Simulation summary

aqueous [Zn(C5H7NO4)(H2O)3], trigonal bipyramidal, singlet, ligand bound by 1 amine N and 1 carboxyl O; ligand, in any protonation state: L-glutamate by B3LYP-D4/C-PCM with no outer waters → bond length from Zn to the ligand's carboxyl O 2.067 Å, bond length from Zn to the ligand's amine N 2.071 Å, shortest bond length from Zn to water 2.022 Å, longest bond length from Zn to water 2.157 Å